First-principles data

crystal, symmetry, case, theory, remark, result
α-aluminum(III) oxide, -, "aluminum-site tantalum (Ta_{Al}), charge -1, spin 3/2, about C3 symmetry, nucleus: O with 3 Al at 1.81 to 1.99 Å and 1 Ta at 2.16 Å, 2.16 Å from the atom with the most spin, mean of 3 alike", r2SCAN on HSE06 geometries, in a test radical the isotropic part was over 25% off the all-electron value, a_iso(¹⁷O) -4.86 MHz; A_dip(¹⁷O) (A∥ = A_iso + 2A_dip) 1.36 MHz
substitutional H at the Co site 0.1 Å below the Co/Si-terminated CoSi(100) surface, -, "H sits at the side of the vacancy, whose formation is included", RPBE on rescaled rev-vdW-DF2 geometries, the same calculation in rev-vdW-DF2 missed its lab check on pure metals, energy of the impurity at this site relative to the same kind of site 4.3 Å deep (negative means more stable here) -1.29 eV
reaction Ir(cod)(Cp)* → Ir(cyclo[CCH2CH2CHCHCH2CH2CH])(Cp)* + H* on Ir(111) precovered with 1.2 (Cp) per nm², -, "1.61 nm² cell, cod: 1,5-cyclooctadiene", optB88-vdW//rev-vdW-DF2, the same calculation in rev-vdW-DF2 missed its lab check on clean surfaces' barriers, "forward barrier E_a,fwd, referenced to the adsorbed reactant 0.81 eV"
bare Rh(111), -, "band of the skeletal bend at C bonded to Co, O and three Rh (mixed with the antisymmetric Co-C stretch of CH bonded to two C and Co; antisymmetric Rh-C stretch of C bonded to Co, O and three Rh; one mode per cell) at the reacting site after the step CoCp(CO)2 → Co(C5H5)(CO)* + CO*, 1.0 nm² cell", DFT-PBEsol, not checked against measurements; the product may have lower forms, surface-normal component of the infrared intensity per cell 0.0 km/mol
"aqueous cleavage of the Ge-Ge bond of GeH2-Ge on an edge of a ten-atom cage cut from germanium and capped with H, as on a (100) face (a cluster model of germanium) by HF", -, "3 further explicit waters, etchant at 1 mol/L, an alternative to the lowest path found, direct path with no adduct", ωB97M-V/SMD//B3LYP-D4, this method missed its lab check; ωB97M-V's barriers for Ge and SiGe are far above those from measured etch rates, "overall free-energy barrier ΔG‡ (25 °C, largest climb from the reactants or any earlier minimum) 166.4 kJ/mol"
an adlayer of atomic Ru on Al/Ru-terminated RuAl(110), -, 1.01 nm² cell, rev-vdW-DF2, not checked against measurements; lies above a mixture of thinner and denser layers in rev-vdW-DF2, "average formation energy per adsorbate at a coverage of 3.9 nm⁻², relative to bulk Ru 1.12 eV; average formation energy per adsorbate at a coverage of 9.9 nm⁻², relative to bulk Ru 0.78 eV; average formation energy per adsorbate at a coverage of 11.8 nm⁻², relative to bulk Ru 0.67 eV; average formation energy per adsorbate at a coverage of 13.8 nm⁻², relative to bulk Ru 0.60 eV"
the aqueous cleavage of the Si-O bond of Si(NH2)(OH)2-OSiH3 (a cluster model of silicon oxynitride) by two HF, -, "3 further explicit waters, etchant at 1 mol/L, its parts already together, an alternative to the lowest path found, associative path", r2SCAN-D4/SMD//B3LYP-D4, this method missed its lab check, "overall free-energy barrier ΔG‡ (25 °C, largest climb from the reactants or any earlier minimum) 40.8 kJ/mol"
Ga3AlP4, #215, "aluminum-site lithium (Li_{Al}), an ordered alloy", DD-RSH-CAM, a further charge may be stable, minimum stable charge state -2 e